DFT results

At the harmonic transition-state theory on rev-vdW-DF2 level, the surface reaction Si₃H₈(a) → SiH₃SiH₂(a) + SiH₃(a) on Si-terminated NiSi₂(111) with Ni preadsorbed at 15.6 atoms nm⁻² (1.15 nm² cell) (remark: this method missed its lab check on clean surfaces' barriers; an adsorbate has partly split; it may split as it lands; the barrier may be far too high, as the path may not begin at the reactant's lowest pose; the saddle is mainly another motion than the bond's breaking) shows a log10 of the forward rate constant in s⁻¹ (200 °C) of 5.5, a log10 of the forward rate constant in s⁻¹ (300 °C) of 6.8 and a log10 of the forward rate constant in s⁻¹ (400 °C) of 7.7.

At the r2SCAN with a full core hole level, an O atom (neighbours Ga at 1.79 Å (which has 4 O), Ga at 1.95 Å (5 O), Zn at 1.97 Å (4 O)) in amorphous multicomponent oxide with In, Ga and Zn cations in a mole ratio of 1:4:1 (defect-free, quenched sample 6, 1 eV broadening, energy scale calibrated to ZnO's measured peak) (remark: not checked against measurements; a learned potential made the glass) shows a peak cross-section of the O K-edge absorption (1st of 4 peaks) of 1.00 Mb, a peak cross-section of the O K-edge absorption (2nd of 4 peaks) of 0.74 Mb, a peak cross-section of the O K-edge absorption (3rd of 4 peaks) of 0.73 Mb and a peak cross-section of the O K-edge absorption (4th of 4 peaks) of 0.65 Mb.

At the r2SCAN level, hexagonal palladium silicide (space group P-62m) (Fe2P-type structure, in shear on (01-10) along [0001], other stresses relaxed) (remark: past the first instability in r2SCAN) shows a true shear stress (at 18.4% shear strain) of 10.5 GPa, a true shear stress (at 19.2% shear strain) of 7.93 GPa and a true shear stress (at 21% shear strain) of 4.62 GPa.

According to HSE06, a substitutional Ge impurity at the Al site adjacent to the N self-interstitial (Ge_Al–Nᵢ) in wurtzite aluminum nitride (charge -1, spin 1/2, about Cs symmetry, nucleus: N with 3 Al at 1.83 to 1.91 Å and 1 Ge at 2.03 Å, 2.03 Å from the atom with the most spin) (remark: this charge is never the stable one) has a net p spin on the atom (in its PAW sphere) of 0.094 electrons.

At the RPBE//rev-vdW-DF2 level, adsorbed AlI on Al-terminated Ni₂Al₃(10-11) (remark: the same calculation in rev-vdW-DF2 missed its lab check on binding energies) shows a harmonic free energy of adsorption at 10 Pa (200 °C) of -0.94 eV, a harmonic free energy of adsorption at 10 Pa (300 °C) of -0.70 eV and a harmonic free energy of adsorption at 10 Pa (400 °C) of -0.45 eV.

At the r2SCAN level, Ir_i in amorphous GeO₂ (charge +1, mean over cells) (remark: a learned potential made the glass) shows a Bader charge of Ir (at the start of migration) of 0.83 e, a net spin moment (at the start of migration) of 0.0 μB, a distance from Ir to its nearest atom (at the start of migration) of 2.00 Å and a strain energy of the glass (at the start of migration) of 5.09 eV.

According to rev-vdW-DF2, the band of the N-H stretch of weakly hydrogen-bonded NH bonded to two Si (one mode per cell) at the reacting site after the step N-H* + Hf(OMe)4 → N-Hf(OMe)3* + MeOH on β-phase Si₃N₄ (0001) surface with areal densities of 6.0 NH₂/nm² and 6.0 NH/nm² (1.5 nm² cell) (remark: such values missed their lab check in r2SCAN+rVV10; the product may have lower forms) has a harmonic wavenumber of 3369 cm-1.

At the r2SCAN level, a substitutional As impurity at the Si site adjacent to a substitutional Zr impurity at the Si site (As_Si–Zr_Si) in alpha-quartz silica (space group P3₂21) (net spin 1 μB at charge 0 and 0 μB at charge -1) (remark: one charge is never the lowest (negative U)) shows a mass-weighted displacement ΔQ between the charge states (0/-1) of 5.66 amu^½ Å and a largest displacement of an atom between the charge states (0/-1) of 0.30 Å.

At the rev-vdW-DF2 level, the dissociation of Al(CH₃CH(CH₂)CH₃)3F* into Al(CH₃CH(CH₂)CH₃)3* and F* on Al/Ru-terminated RuAl(110) shows a Al-F distance in the transition state (breaking bond) of 2.65 Å, a magnitude of the transition state's imaginary frequency (rigid slab) of 90 cm-1, a net Bader charge on the adsorbate in the transition state of -0.66 e and a zero-point correction to the forward barrier of 0.00 eV.

According to HSE06 ΔSCF on r2SCAN geometries, an In atom (with a share of the trapped electrons; neighbours O at 2.13, 2.22, 2.29 and 2.34 Å; nearest metal Zn at 2.55 Å; 1.93 Å from the defect) at an O vacancy with one H 4.0 Å away (charge -1; as H on metal; the missing O was bonded to 4 Zn; the metals nearest to the vacant site are In at 1.9 Å, Zn at 2.0 Å, Zn at 2.0 Å, Zn at 2.0 Å and In at 3.2 Å) in amorphous indium zinc oxide with an atomic In:Zn ratio of 1:5 (remark: not checked against measurements; a learned potential made the glass; it may ionize in a larger cell; metals trap two of the electrons, and in HSE06 such forms are almost never as stable as charge +1; without the cell's charged background, about 0.2 eV higher per unit of positive charge) has a core-level In 3d binding-energy shift (relative to its element's mean in the defect-free film) of -0.54 eV.

According to harmonic transition-state theory on r2SCAN+rVV10//rev-vdW-DF2, the reaction MoCp(CO)2(NO)* → Mo(cyclo[CCHCHCHCH])(CO)2(NO)* + H* on Mo(321) (remark: the same calculation in rev-vdW-DF2 missed its lab check on barriers; an adsorbate's ring lies on the surface, and has nearly left its metal; it probably has a faster way to split) has a log10 of the backward rate constant in s⁻¹ (300 °C, per site at unit coverages) of -4.9.

At the PBEsol on HSE06 geometries level, Ge on Zr's site next to Mg on Zr's site in monoclinic ZrO2 (space group P21/c) (charge -1, spin 1/2, about C1 symmetry) (remark: this charge is never the stable one) shows a net spin on all the Ge atoms of 0.00 electrons, a net spin on all the Mg atoms of 0.00 electrons, a net spin on all the O atoms of 1.01 electrons and a net spin on all the Zr atoms of -0.01 electrons.

According to PW6B95-D3(BJ)//ωB97X-D3(BJ), the reactant complex of the gas-phase ligand exchange WOF4 + Al(N(CH3)2)3 → WO(N(CH3)2)F3 + Al(N(CH3)2)2F (singlet) (remark: not checked against measurements) has an enthalpy at 298 K relative to the separated reactants of -136.1 kJ/mol.

According to r2SCAN, an O atom (bonded to 2 In and 2 Zn at 2.04 to 2.15 Å) in amorphous In-Zn oxide (In:Zn = 1:2) (defect-free, quenched sample 3) (remark: such values missed their lab check; a learned potential made the glass) has a quadrupole coupling C_Q of ¹⁷O of 1.56 MHz and a field-gradient asymmetry η of 0.26.

At the HSE06 on r2SCAN geometries level, an O atom (bonded to 4 In at 2.11 to 2.48 Å) in amorphous multicomponent oxide with In, Ga and Zn cations in a mole ratio of 10:1:1 (defect-free, quenched sample 7) (remark: such values missed their lab check; a learned potential made the glass) shows a quadrupole coupling C_Q of ¹⁷O of 2.16 MHz.

According to PBEsol (partly with r2SCAN force constants) + T-matrix, interstitial H in zinc-blende InP (space group F-43m) (charge +1) (remark: not checked against measurements; the defect's scattering is probably a little low; a charged defect's resonance can depend on the cell's size; rough, as an atom is too loosely held to be harmonic) has a lowest resonant phonon-scattering frequency (sharp or broad, from the scattering phase shifts) of 1.2 THz.

At the optB86b-vdW level, a bilayer of ZrSSe (S-Zr-Se from the bottom) in AbC CaB stacking (sites lettered from the bottom, anions in capitals) (remark: not checked against measurements) shows an electrostatic potential step (vacuum above minus below) of -97.0 mV.

According to LC-ωPBE-D3(BJ)/SMD//B3LYP-D4, Hf(OH)₃-OSi(OH)₃ (cluster model of hafnium silicate) undergoing acid hydrolysis of its Hf-O bond by H₃O⁺ in water (3 further explicit waters, etchant at 1 mol/L, hydrolysis) (remark: this method missed its lab check; the change with temperature is unreliable; the metal has fewer neighbors than in many solids, so may react far more easily than its film; the metal may hold too few waters; ωB97M-V's barriers on metals are below measured ones; forms with a further bridge, which can be much lower, were left out) has a log10 of the Eyring rate per bond in s⁻¹ (80 °C, 1 mol/L of etchant) of 4.2 and a log10 of the Eyring rate per bond in s⁻¹ (160 °C, 1 mol/L of etchant) of 5.5.

According to r2SCAN, an O atom (bonded to 1 Ga and 2 Zn at 1.82 to 1.94 Å) in amorphous gallium zinc oxide with an atomic Ga:Zn ratio of 5:1 (defect-free, quenched sample 6) (remark: such values missed their lab check; a learned potential made the glass) has a quadrupole coupling C_Q of ¹⁷O of 4.94 MHz and a field-gradient asymmetry η of 0.74.

According to r2SCAN on HSE06 geometries, N on As's site next to O on As's site in zinc-blende GaAs (space group F-43m) (charge 0, spin 1/2, about Cs symmetry, nucleus: As with 4 Ga at 2.44 to 2.55 Å, 2.55 Å from the atom with the most spin, mean of 2 alike) (remark: this charge is never the stable one) has a quadrupole coupling eQVzz/h of ⁷⁵As of 28.0 MHz and a net spin on the atom (in its Voronoi cell) of 0.073 electrons.

According to LAK on r2SCAN geometries, a Zn atom (bonded to 3 O; to 4 O without the defect; 1.82 Å from the defect) at an O vacancy with one H 2.4 Å away (charge -1; as H on metal; the missing O was bonded to 1 In and 3 Zn; the metals nearest to the vacant site are In at 1.7 Å, Zn at 1.8 Å, Zn at 2.0 Å, Zn at 2.3 Å and In at 3.3 Å) in amorphous indium zinc oxide with an atomic In:Zn ratio of 1:3 (remark: such values missed their lab check; a learned potential made the glass; it may ionize in a larger cell; metals trap two of the electrons, and in HSE06 such forms are almost never as stable as charge +1) has a quadrupole coupling C_Q of ⁶⁷Zn of 14.7 MHz.

According to optB88-vdW//rev-vdW-DF2, the reaction Si3H8* → SiH3SiH2* + SiH3* on Si-terminated tetragonal MoSi2(112) precovered with 5.6 I per nm² (1.24 nm² cell) (remark: the same calculation in rev-vdW-DF2 missed its lab check on clean surfaces' barriers; the surface itself rearranges; the layer rearranges into a higher form than its reference, and a lower one may exist; the barrier may be far too high, as the path may not begin at the reactant's lowest pose; the search may have missed a lower arrangement of the layer; only an estimate, as no saddle converged) has a reverse activation barrier from the separately adsorbed products of 2.34 eV.

According to HSE06 ΔSCF on r2SCAN+rVV10 geometries, a C atom (in C2H6Ga; bonded to 3 H and Ga; one of 2 alike) of reacted GaMe3 (split into C2H6BrGa (with Br from the slab, with no bond to the surface) and CH3 (on Si)) on silicon (100) surface in the 2×1 reconstruction with one bromine atom bonded to each dimer atom (coverage 0.85 per nm²) (remark: not checked against measurements; other products may be lower) has a core-level C 1s binding-energy shift (relative to C bonded to 3 H and Ga in gaseous GaMe3) of -0.51 eV.

According to ωB97M-V//ωB97X-D3(BJ), the gas-phase dissociation Zr(NCO)(NMe2)3⁻ → Zr(NCO)(NMe2)2⁻ + NMe2 (remark: not checked against measurements) has a dissociation energy at 0 K of 3.42 eV.